First-principles data

| Crystal | Space group | System | Functional | Remark | Result |
|---|---|---|---|---|---|
| Ca₃MnN₄ | Pmn2₁, no. 31 | scandium on the calcium site (site 1 of 2), site fraction 1/12 | HISS | - | net spin magnetization integrated over the cell 5 μ_B; largest single-site spin moment (m_max) 1.905 μ_B |
| As₂Sn₂Te₅ | P3̄m1, no. 164 | chlorine on the tellurium site (next to 3 As and 3 Sn), site fraction 1/20 | DFT-LDA | doubtful | net spin magnetization integrated over the cell 0.163 μ_B; largest single-site spin moment (m_max) 0.008 μ_B |
| Cl₂Cu₂O₅Te₂ | P4̄, no. 81 | sulfur on the chlorine site, 25% S-doped | TASK | not the ground state; doubtful: the moment doesn't fit the electron count, so bands are partly filled on this k-mesh | net spin magnetization integrated over the cell 1.985 μ_B; largest single-site spin moment (m_max) 0.616 μ_B |
| Al₂SSe₂ | I4₁md, no. 109 | antimony on the sulfur site, site fraction 1/6 | DFT (PBEsol) | - | net spin magnetization integrated over the cell 1 μ_B; largest single-site spin moment (m_max) 0.344 μ_B |
| Al₃Ni₁₃ | Amm2, no. 38 | zinc on the aluminum site (next to 2 Al and 10 Ni), site fraction 1/6 | DFT (PBEsol) | doubtful | net spin magnetization integrated over the cell 4.734 μ_B |
| Ga5AlP6 | Pmm2 | neutral P vacancy (site 3 of 4), 24-atom cell | r²SCAN+D3(BJ)-ATM | doubtful: the moment doesn't fit the electron count, so bands are partly filled on this k-mesh | net spin magnetization integrated over the cell 0.889 μ_B; largest single-site spin moment (m_max) 0.105 μ_B |
| F₈LiNaY₂ | Cmcm, no. 63 | neutral vacant fluorine site (next to 2 Y), periodic cell with 24 atoms | TM | - | net spin magnetization integrated over the cell 1 μ_B; largest single-site spin moment (m_max) 0.171 μ_B |
| antiferrodistortive strontium titanium trioxide | - | iridium on the strontium site, site fraction 1/8 | DFT (PBEsol) | - | net spin magnetization integrated over the cell 3 μ_B; largest single-site spin moment (m_max) 1.925 μ_B |
| IrMnTi₄ | P4/mmm, no. 123 | ruthenium on the iridium site, site fraction 1/4 | r2SCAN meta-GGA | doubtful | net spin magnetization integrated over the cell 4.564 μ_B |
| F₆InNi | R3̄, no. 148 | cadmium on the indium site, site fraction 1/4 | r²SCAN+rVV10 | doubtful: the moment doesn't fit the electron count, so bands are partly filled on this k-mesh | net spin magnetization integrated over the cell 4.518 μ_B; largest single-site spin moment (m_max) 2.142 μ_B |
| Hg₂Mg₃Te₆Zn | P3m1, no. 156 | arsenic on the tellurium site (next to 4 Hg), site fraction 1/18 | HSE06 hybrid DFT | doubtful: a missing or small moment may come from starting with too little spin, or none | net spin magnetization integrated over the cell 0.000 μ_B; largest single-site spin moment (m_max) 0.000 μ_B |
| CdZn7O8 | Pmm2 | N substituting for O (site 1 of 5), 1 in 16 | r2SCAN meta-GGA | - | net spin magnetization integrated over the cell 1 μ_B; largest single-site spin moment (m_max) 0.436 μ_B |
| scheelite-type strontium molybdate(VI) | - | tantalum on the molybdenum site, site fraction 1/4 | MS-PBEl | - | net spin magnetization integrated over the cell 1 μ_B |
| FeO₆Rb₂Se₂ | R3̄m, no. 166 | silver on the iron site, site fraction 1/4 | r2SCAN meta-GGA | - | net spin magnetization integrated over the cell 13 μ_B; largest single-site spin moment (m_max) 3.792 μ_B |
| CaLiMgN₃Si | C2/m, no. 12 | oxygen on the nitrogen site (4-fold site), site fraction 1/12 | r2SCAN meta-GGA | - | net spin magnetization integrated over the cell 1 μ_B; largest single-site spin moment (m_max) 0.070 μ_B |
| F₄OV₂ | P1̄, no. 2 | neutral vacant fluorine site (3-fold site), periodic cell with 28 atoms | PBEsol+U | - | net spin magnetization integrated over the cell 17 μ_B; largest single-site spin moment (m_max) 2.570 μ_B |